## orthorhombic WNb (#67)
SCAN results
average DOS within approximately ±0.2 eV of the Fermi level: 0.645 states/eV per atom
mean magnitude of the group velocity on the Fermi surface: 6.238 10⁵ m/s